DFT results

tetragonal Al5 Co4 Ta1 in P4/mmm | PET-OMat-S (machine-learned potential) | formation energy -0.5 eV/atom
rhombohedral Mo3 N2 in R3̄m | DFT (PBEsol) | formation energy -0.5 eV/atom
CaPdAuAg in I-4m2 | PET-OMat-S (machine-learned potential) | formation energy -0.5 eV/atom
SrGa2Te4 in Cccm | r2SCAN meta-GGA | formation energy -0.9 eV/atom
Ba5Sr4Mg in P4/mmm | r2SCAN+SOC (remark: doubtful: it includes the strain energy of another functional's geometry) | formation energy 0.0 eV/atom
rhombohedral Bi2 Hg1 Sn1 in R3̄m | optB86b-vdW (remark: doubtful: it includes the strain energy of another functional's geometry) | formation energy 0.1 eV/atom
tetragonal Al3 Cu1 Ru2 in P4/mmm | r2SCAN+SOC (remark: doubtful: it includes the strain energy of another functional's geometry) | formation energy -0.6 eV/atom
Hf2Ir2CoNiAl2 in P-4m2 | PET-OMat-S (machine-learned potential) | formation energy -0.8 eV/atom
Cd4STe3 in P-43m | r2SCAN meta-GGA | formation energy -0.6 eV/atom
hexagonal Nb1 Te2 in P6₃/mmc | HSE06+D3(BJ) (remark: doubtful: it includes the strain energy of another functional's geometry) | formation energy -0.5 eV/atom
tetragonal Ag3 Ba2 Ge3 In1 Li1 in P4̄m2 | DFT (PBEsol) | formation energy -0.3 eV/atom
monoclinic Fe1 La4 Os1 Rh2 Si8 in Cm | DFT (PBEsol) | formation energy -0.9 eV/atom